Calculated properties

At the DFT (PBEsol) level, the H adatom on the (111) surface of Pt (space group Fm-3m) (unreconstructed, with the A step (close-packed, with a square microfacet), on the vicinal (557) surface with terraces 13.6 Å wide, one H per 8.3 Å of step, with H at the step, in an fcc hollow, bonded to 2 Pt of the terrace and 1 Pt of the step's edge) shows a height relative to the unrelaxed step edge of 0.91 angstrom, a Δx from the unrelaxed step edge (+x towards the lower terrace) of -1.78 angstrom and a minimum H-Pt distance of 1.86 angstrom. According to DFT (PBEsol), aluminum as a solute on the (0001) face of Ru (space group P6_3/mmc) (Al replacing one surface-layer Ru atom every 8.1 Å along the foot of the close-packed, square-faceted A step, on unreconstructed vicinal (01-19) with alternating A and B steps an average of 10.5 Å apart) has a height relative to the unrelaxed step edge of -1.97 angstrom, a Δx from the unrelaxed step edge (+x towards the lower terrace) of 1.61 angstrom and a minimum Al-Ru distance of 2.64 angstrom. At the DFT (PBEsol) level, the O adatom on the (100) surface of Cu (space group Fm-3m) (surface: vicinal (9 -1 1), unreconstructed, step direction: [011], terrace width: 11.4 Å, coverage: 1 O per 7.6 Å of step, site: step, Cu neighbors: 2 terrace + 2 step foot) shows a height relative to the unrelaxed step edge of -0.92 angstrom, a Δx from the unrelaxed step edge (+x towards the lower terrace) of 2.66 angstrom and a minimum O-Cu distance of 1.94 angstrom.